Simulation summary

- single layer of NbOI2-type NbOI2, +1% biaxial strain, form with the cell's two metals displaced in opposite directions, at the polar phase's lattice: LDA (remark: not checked against measurements) energy relative to the polar form 0.49 meV per 8-atom cell
- an NbOI2-type monolayer of TiOI2, in a form with the cell's two metals shifted opposite ways, on the polar form's lattice: r2SCAN (remark: not checked against measurements) energy relative to the polar form 4.31 meV per 8-atom cell
- NbOI2-structured monolayer TiOF2, zero polar displacement, clamped to the polar-phase cell: HSE06 on r²SCAN+rVV10 geometries (remark: not checked against measurements; the polar form is unstable) energy relative to the polar form 333.39 meV per 8-atom cell